Calculated properties

When Li2BaSi2O6 (P21, No. 4) is calculated with r2SCAN, the volume is 12.9 Å³/atom.
When vanadium nitride (V3N2) (I4/mmm, No. 139) is calculated with PBE, the density is 6.02 g/cm³, the energy above competing phases is 154 meV/atom, the cohesive energy is 6.24 eV/atom and the states at Fermi level is 0.72 per eV per atom.
When Na4Mg3Nb2O10 (P1) is calculated with r2SCAN, the volume is 11.7 Å³/atom.
When Co2TeO6 (C2/m) is calculated with r2SCAN+U+rVV10, the energy of formation is -1.13 eV/atom.
When silver tin selenide (AgSn2Se3) (C2/m, No. 12) is calculated with PBE, the net moment is 0.00 μB/atom.
We ran HSE06 on thallium fluoride (TlF2) (P21/c, No. 14) and found that its calculated least direct gap is 2.98 eV.
When elpasolite-type (NH4)2NaFeF6 is calculated with r2SCAN, the volume is 8.6 Å³/atom.
We ran r2SCAN on the Na-Sr-Ni compound NaSr2Ni3 (P63/mmc, No. 194) and found that its largest atomic moment is 0.46 μB, its magnetisation is 0.00 T, its size of the spin polarisation at Fermi level is 0.0 % and its lead of parallel spins over the best other order is 0.0 meV per magnetic atom.